r2SCAN+rVV10 predicts that Rb2BiPuSe4 (P2/m) has an electron m* (∥ b) of 2.9 mₑ.

r2SCAN+rVV10 predicts that CoFeSe2 (P-4m2) has an ab-plane effective electron mass of 5.3 mₑ and an electron effective mass along c of 12 mₑ.

r2SCAN+rVV10 gives TlPbScCl6 (P-31c) an ab-plane effective electron mass of 16 mₑ and an electron effective mass along c of 4.7 mₑ.

r2SCAN+rVV10 gives Cs2GaBr5 (I4mm) an ab-plane effective electron mass of 0.48 mₑ and an electron effective mass along c of 0.75 mₑ.

r2SCAN predicts that CaPtTeO6 (P-31c) has an ab-plane effective electron mass of 2.8 mₑ and an electron effective mass along c of 27 mₑ.

r2SCAN+U gives Ag2CuMnO4 (P2/m) an electron effective mass at 6° from [10−1] of 0.44 mₑ, an electron effective mass at 16° from [101] of 0.65 mₑ and an electron m* (∥ b) of 0.81 mₑ.

r2SCAN+rVV10 predicts that ordered Ba0.2Sr0.8Te (I4/mmm) has an ab-plane effective electron mass of 0.28 mₑ and an electron effective mass along c of 2.4 mₑ.

r2SCAN predicts that BaYBS4 (P2_1/m) has an electron m* (∥ b) of 0.60 mₑ, an electron effective mass me* at 15° from c of 0.66 mₑ and an electron effective mass at 15° from the normal to the bc plane of 2.0 mₑ.